Simulation summary

Na [P63/mmc], r2SCAN structure by LAK => ballistic conductance per area (across the (0001) plane) 0.526 ×10¹⁵ S/m², ballistic conductance per area (across the (10-10) plane) 0.525 ×10¹⁵ S/m², ballistic conductance per area (across the (11-20) plane) 0.525 ×10¹⁵ S/m², ballistic conductance per area (across the (10-11) plane) 0.524 ×10¹⁵ S/m²
Pt5CdAs [P4/mmm], r2SCAN structure by r²SCAN => ballistic conductance per area (across the (001) plane) 0.457 ×10¹⁵ S/m², ballistic conductance per area (across the (100) plane) 0.476 ×10¹⁵ S/m², ballistic conductance per area (across the (110) plane) 0.479 ×10¹⁵ S/m², ballistic conductance per area (across the (101) plane) 0.490 ×10¹⁵ S/m², ballistic conductance per area (across the (111) plane) 0.488 ×10¹⁵ S/m²
YAuSi [P63/mmc], r2SCAN structure by r²SCAN + spin-orbit coupling => ballistic conductance per area (across the (0001) plane) 0.372 ×10¹⁵ S/m², ballistic conductance per area (across the (10-10) plane) 0.362 ×10¹⁵ S/m², ballistic conductance per area (across the (11-20) plane) 0.353 ×10¹⁵ S/m², ballistic conductance per area (across the (10-11) plane) 0.370 ×10¹⁵ S/m²
tetragonal CaAg2Ge2 [I4/mmm, #139] by r²SCAN + spin-orbit coupling (remark: not checked against measurements) => ballistic conductance per area (across the (001) plane) 0.560 ×10¹⁵ S/m², ballistic conductance per area (across the (100) plane) 0.423 ×10¹⁵ S/m², ballistic conductance per area (across the (110) plane) 0.442 ×10¹⁵ S/m², ballistic conductance per area (across the (101) plane) 0.451 ×10¹⁵ S/m², ballistic conductance per area (across the (111) plane) 0.446 ×10¹⁵ S/m², ballistic conductance per area (mean over all planes) 0.480 ×10¹⁵ S/m²
CaCu5-type YCu5 by TASK (remark: not checked against measurements) => ballistic conductance per area (across the (0001) plane) 0.980 ×10¹⁵ S/m², ballistic conductance per area (across the (10-10) plane) 0.589 ×10¹⁵ S/m², ballistic conductance per area (across the (11-20) plane) 0.620 ×10¹⁵ S/m², ballistic conductance per area (across the (10-11) plane) 0.883 ×10¹⁵ S/m², ballistic conductance per area (mean over all planes) 0.775 ×10¹⁵ S/m²
SrIrP [P213], r2SCAN structure by PBEsol => ballistic conductance per area (across the (001) plane) 0.185 ×10¹⁵ S/m², ballistic conductance per area (across the (110) plane) 0.193 ×10¹⁵ S/m², ballistic conductance per area (across the (111) plane) 0.204 ×10¹⁵ S/m²
MnP-type PdSi, DFT-r2SCAN optimised structure, b0 < a0 < c0 by HSE06 => ballistic conductance per area (across the (001) plane) 0.456 ×10¹⁵ S/m², ballistic conductance per area (across the (100) plane) 0.614 ×10¹⁵ S/m², ballistic conductance per area (across the (010) plane) 0.505 ×10¹⁵ S/m², ballistic conductance per area (across the (110) plane) 0.550 ×10¹⁵ S/m², ballistic conductance per area (across the (101) plane) 0.583 ×10¹⁵ S/m², ballistic conductance per area (across the (011) plane) 0.509 ×10¹⁵ S/m²
orthorhombic KGa [Pnma, #62], structure optimized with r2SCAN, axes chosen so that a > c > b by LAK => ballistic conductance per area (across the (111) plane) 0.199 ×10¹⁵ S/m²
cubic YPd3S4 [Pm-3n, #223], r²SCAN geometry by r²SCAN => ballistic conductance per area (across the (001) plane) 0.244 ×10¹⁵ S/m², ballistic conductance per area (across the (110) plane) 0.270 ×10¹⁵ S/m², ballistic conductance per area (across the (111) plane) 0.286 ×10¹⁵ S/m²
tetragonal MoNi4 [I4/m, #87], r²SCAN geometry by PBEsol => ballistic conductance per area (across the (001) plane) 0.790 ×10¹⁵ S/m², ballistic conductance per area (across the (100) plane) 0.661 ×10¹⁵ S/m², ballistic conductance per area (across the (110) plane) 0.664 ×10¹⁵ S/m², ballistic conductance per area (across the (101) plane) 0.754 ×10¹⁵ S/m², ballistic conductance per area (across the (111) plane) 0.730 ×10¹⁵ S/m²
orthorhombic Rh8Zn5B4 [Cmmm, #65], r2SCAN-relaxed structure, c < a < b by PBEsol => ballistic conductance per area (across the (111) plane) 0.508 ×10¹⁵ S/m²
tetragonal SrCu2Si2 [I4/mmm, #139], r²SCAN geometry by r²SCAN + spin-orbit coupling => ballistic conductance per area (across the (001) plane) 0.663 ×10¹⁵ S/m², ballistic conductance per area (across the (100) plane) 0.567 ×10¹⁵ S/m², ballistic conductance per area (across the (110) plane) 0.552 ×10¹⁵ S/m², ballistic conductance per area (across the (101) plane) 0.586 ×10¹⁵ S/m², ballistic conductance per area (across the (111) plane) 0.563 ×10¹⁵ S/m²
hexagonal Li2Sb [P-62c, #190], r²SCAN geometry by PBEsol => ballistic conductance per area (across the (0001) plane) 0.294 ×10¹⁵ S/m², ballistic conductance per area (across the (10-10) plane) 0.0464 ×10¹⁵ S/m², ballistic conductance per area (across the (11-20) plane) 0.0474 ×10¹⁵ S/m², ballistic conductance per area (across the (10-11) plane) 0.219 ×10¹⁵ S/m²
tetragonal NbSiAs [P4/nmm, #129], r²SCAN geometry by PBEsol => ballistic conductance per area (across the (001) plane) 0.130 ×10¹⁵ S/m², ballistic conductance per area (across the (100) plane) 0.163 ×10¹⁵ S/m², ballistic conductance per area (across the (110) plane) 0.161 ×10¹⁵ S/m², ballistic conductance per area (across the (101) plane) 0.163 ×10¹⁵ S/m², ballistic conductance per area (across the (111) plane) 0.161 ×10¹⁵ S/m²
L10 AgSbTe2, r²SCAN geometry by r²SCAN (remark: without dispersion, so weakly bound layers or chains may lie too far apart; the lattice has imaginary phonons at 295 K in one or more functionals) => ballistic conductance per area (across the (001) plane) 0.278 ×10¹⁵ S/m², ballistic conductance per area (across the (100) plane) 0.419 ×10¹⁵ S/m², ballistic conductance per area (across the (110) plane) 0.367 ×10¹⁵ S/m², ballistic conductance per area (across the (101) plane) 0.411 ×10¹⁵ S/m², ballistic conductance per area (across the (111) plane) 0.387 ×10¹⁵ S/m²
L12 LuGa3 by LAK (remark: not checked against measurements) => ballistic conductance per area (across the (001) plane) 0.813 ×10¹⁵ S/m², ballistic conductance per area (across the (110) plane) 0.814 ×10¹⁵ S/m², ballistic conductance per area (across the (111) plane) 0.797 ×10¹⁵ S/m², ballistic conductance per area (mean over all planes) 0.813 ×10¹⁵ S/m²